When La on Zr's site next to Y on Hf's site in HfZrO4 (space group Pc) (polar orthorhombic phase, Hf and Zr in alternate (001) planes, charge -1, spin 1/2, about C1 symmetry, nucleus: Hf with 7 O at 2.02 to 2.27 Å, 4.01 Å from the atom with the most spin) is calculated with r2SCAN on HSE06 geometries (remark: this charge is never the stable one; the isotropic part lacks core polarization), the Hf-177 isotropic HFCC is 9.52 MHz and the ¹⁷⁷Hf anisotropic hyperfine parameter b (A∥ = a + 2b) is 4.87 MHz.
When Al on Hf's site next to Sc on Hf's site in HfO2 (space group Pca21) (charge -1, spin 1/2, about C1 symmetry, nucleus: Hf with 7 O at 2.03 to 2.29 Å, 2.29 Å from the atom with the most spin) is calculated with DD-PBE0 on HSE06 geometries (remark: this charge is never the stable one; the electron may be partly the host's own; the isotropic part lacks core polarization), the Hf-177 isotropic HFCC is -8.94 MHz and the ¹⁷⁷Hf anisotropic hyperfine parameter b (A∥ = a + 2b) is -0.23 MHz.